Calculated properties

Calculations on monoclinic Al3PS3 (Pc) with r2SCAN+rVV10 yield a density of 2.32 g/cm^3, an energy above the convex hull of competing phases of 22 meV per atom and an atomisation energy per atom of 4.52 eV atom⁻¹.
Calculations on trigonal InKBr3 (P-3) with r2SCAN yield a density of 3.76 g/cm^3, an energy above the convex hull of competing phases of -32 meV per atom and an atomisation energy per atom of 2.85 eV atom⁻¹.
With r2SCAN, we obtain for monoclinic Be7O6F2 (Cm) a density of 2.88 g/cm^3, an energy above the convex hull of competing phases of 46 meV per atom and an atomisation energy per atom of 6.04 eV atom⁻¹.
Calculations on Ta2W2GeC3 (P63/mmc) (no spin) with r2SCAN yield a density of 14.23 g/cm^3, an atomisation energy per atom of 7.59 eV atom⁻¹ and an electronic density of states at the Fermi level N(EF) of 0.331 per eV per atom.
Calculations on trigonal Ni2CoSc3Sb3 (P3m1) with r2SCAN yield a density of 6.68 g/cm^3, an energy above the convex hull of competing phases of 42 meV per atom, an atomisation energy per atom of 4.61 eV atom⁻¹ and an electronic density of states at the Fermi level N(EF) of 0.54 per eV per atom.
Calculations on KCr4O8 (I4/m) with r2SCAN+rVV10 yield a density of 4.51 g/cm^3, an energy above the convex hull of competing phases of -5 meV per atom, an atomisation energy per atom of 5.30 eV atom⁻¹ and an electronic density of states at the Fermi level N(EF) of 0.24 per eV per atom.
With r2SCAN, we obtain for cubic MnAs2 (Pa-3) a density of 6.10 g/cm^3, an energy above the convex hull of competing phases of 46 meV per atom, an atomisation energy per atom of 3.24 eV atom⁻¹ and an electronic density of states at the Fermi level N(EF) of 0.17 per eV per atom.
Calculations on tetragonal Mn3MgTe4 (I-42m) with r2SCAN+rVV10 yield a density of 4.87 g/cm^3 and an atomisation energy per atom of 3.41 eV atom⁻¹.
Calculations on Hg2CuTi-type GaCoMn2 with PBE yield a density of 8.26 g/cm^3, an energy above the convex hull of competing phases of -1 meV per atom, an atomisation energy per atom of 4.01 eV atom⁻¹ and an electronic density of states at the Fermi level N(EF) of 0.30 per eV per atom.
With r2SCAN, we obtain for LiCo2Mn3O8 (C2/m) a density of 5.03 g/cm^3, an energy above the convex hull of competing phases of 1 meV per atom and an atomisation energy per atom of 4.98 eV atom⁻¹.
With r2SCAN, we obtain for ZrMn4As2 (P42/mnm) a density of 7.28 g/cm^3, an energy above the convex hull of competing phases of 88 meV per atom, an atomisation energy per atom of 3.93 eV atom⁻¹ and an electronic density of states at the Fermi level N(EF) of 0.71 per eV per atom.
Calculations on orthorhombic Bi2YLiK2 (Pmc2_1) with r2SCAN+rVV10 yield a density of 4.83 g/cm^3, an energy above the convex hull of competing phases of 45 meV per atom and an atomisation energy per atom of 2.87 eV atom⁻¹.
With r2SCAN, we obtain for Pt2Cd7Zn (R-3m) a density of 8.80 g/cm^3, an energy above the convex hull of competing phases of 19 meV per atom, an atomisation energy per atom of 2.29 eV atom⁻¹ and an electronic density of states at the Fermi level N(EF) of 0.22 per eV per atom.
Calculations on Tl2SiTeO6 (R3) with r2SCAN+rVV10 yield a density of 6.93 g/cm^3 and an atomisation energy per atom of 4.54 eV atom⁻¹.
With r2SCAN, we obtain for tetragonal BeRuP (P4/nmm) a density of 6.88 g/cm^3, an atomisation energy per atom of 4.73 eV atom⁻¹ and an electronic density of states at the Fermi level N(EF) of 0.46 per eV per atom.
Calculations on rhombohedral DyAg2LiCl6 (R3) with r2SCAN+rVV10 yield a density of 4.27 g/cm^3 and an energy above the convex hull of competing phases of 26 meV per atom.